First-principles data

## TaNbTiVSe8 [P-1]
GGA-PBEsol results
average distance from Ta to its 6 nearest neighbors: 2.552 Å

## VTaMoNbS8 [Pmmm, orthorhombic]
GGA-PBE results
average distance from Ta to its 6 nearest neighbors: 2.450 Å

## M'-lutetium tantalate
r²SCAN results
average distance from Ta to its 6 nearest neighbors: 2.020 Å

## ordered Nb0.25Ta0.75O2 [C2/m, monoclinic]
GGA-PBEsol results
average distance from Ta to its 6 nearest neighbors: 2.040 Å

## WNb2TaO8 [P-1, triclinic]
r²SCAN results
average distance from Ta to its 6 nearest neighbors: 2.040 Å

## NbVTaTe6 [Cm, monoclinic]
GGA-PBEsol results
average distance from Ta to its 6 nearest neighbors: 2.772 Å
average distance from V to its 6 nearest neighbors: 2.677 Å